Simulation summary

| Compound | Symmetry | System | Method | Remark | Result |
|---|---|---|---|---|---|
| WOF3 | P212121 | (100) surface, ending in F (out of OF) over F, F, W, O (out of OF), OF, W, F, F, F, F, W, OF and OF, from the bulk band edges | hybrid DFT (HSE06) | - | electron affinity 6.92 eV |
| Mo2La2O7 | Pnnm | point defect V_{La}^{0}, La-rich conditions | r2SCAN+U | - | formation energy 7.83 eV |
| hexagonal GaN | - | (P_{N} + V_{N}) complex | hybrid DFT (HSE06) | - | net spin moment (charge +3) 0 μB; net spin moment (charge +1) 0 μB; net spin moment (charge 0) 1 μB; net spin moment (charge -1) 0 μB |
| In3ZnLa4 (100) surface | P4/mmm | terminated by half a layer of La, with ZnIn3 beneath | DFT (r2SCAN) | - | outer atoms move out from slab middle (La) -0.30 Å |
| SnPt2Ti2Si | Pm | point defect Sb_{Si}, on the 1b lattice site at 0.62, 0.5, 0.37 | hybrid DFT (HSE06) | further charges may be stable | transition level above valence band (+1/0) 1.06 eV; transition level below conduction band (+1/0) 0.37 eV |
| Al3Au4MgSr2 (100) surface | P-4m2 | SrMgAu2Al-terminated, with SrAu2Al2 beneath | DFT (r2SCAN) | - | work function 3.56 eV |
| NaNbCl6 | P21/c | - | r2SCAN+rVV10 | - | calculated band gap 2.54 eV |
| ZrSr6O8 | Fm-3m | point defect V_{Zr}^{0}, Zr-rich conditions | DFT (r2SCAN) | - | formation energy 16.18 eV |
| Ir4Ca3Si4 (100) surface | I-43m | terminated by half a layer of Ca, with 2 Ir beneath | DFT (r2SCAN) | - | work function 2.67 eV |
| Zn2BiSbO6 (11-20) surface | R3 | O-terminated, with 2 O and BiZn2Sb beneath, from the bulk band edges | hybrid DFT (HSE06) | - | ionization energy 7.20 eV |
| MgO | Fm-3m | interstitial B diffusion, rock-salt, +3 charge state | DFT (r2SCAN) | - | migration barrier (in all three dimensions) 2.61 eV |
| chalcopyrite Ga2AsP | - | point defect V_{As} | r2SCAN with HSE06 band edges | further charges may be stable | transition level above valence band (+3/+1) 0.02 eV; transition level below conduction band (+3/+1) 2.03 eV; transition level above valence band (+1/-1) 0.94 eV; transition level below conduction band (+1/-1) 1.11 eV; transition level above valence band (-1/-2) 1.67 eV; transition level below conduction band (-1/-2) 0.39 eV |